Pd3Pt2In4 in C2/m by r2SCAN -> ΔEf -0.52 eV atom⁻¹
K2ScF5 in C2/m by r2SCAN -> ΔEf -3.70 eV atom⁻¹
C10H8N4S in P3221 by r2SCAN+rVV10 -> ΔEf 0.08 eV atom⁻¹
C13H13FO4S in P-1 by r2SCAN+rVV10 -> ΔEf -0.31 eV atom⁻¹
NbSeBr in R3m by r2SCAN -> ΔEf -1.10 eV atom⁻¹
Ni15ZnSn4 in P4/mmm by r2SCAN -> ΔEf -0.12 eV atom⁻¹
C10H8FeN4O2 in P-1 by r2SCAN+rVV10 -> ΔEf -0.04 eV atom⁻¹
HfTa3V8 in P3m1 by r2SCAN -> ΔEf -0.09 eV atom⁻¹
NaLiWF6 in C2/c by r2SCAN+U -> ΔEf -2.92 eV atom⁻¹
InPo in P63/mmc by r2SCAN+rVV10 -> ΔEf -0.29 eV atom⁻¹
Sr2ZnAl in Amm2 by r2SCAN -> ΔEf -0.20 eV atom⁻¹
LaIrGeN in P4/nmm by r2SCAN -> ΔEf -1.03 eV atom⁻¹
AgPd4Te8 in F-43m by r2SCAN+rVV10 -> ΔEf -0.24 eV atom⁻¹
C6H12MnN8O4 in P-1 by r2SCAN+rVV10 -> ΔEf -0.23 eV atom⁻¹
C18H15BrNO3P in P-1 by r2SCAN+rVV10 -> ΔEf -0.20 eV atom⁻¹
ScMn6P4 in P-6m2 by r2SCAN -> ΔEf -0.74 eV atom⁻¹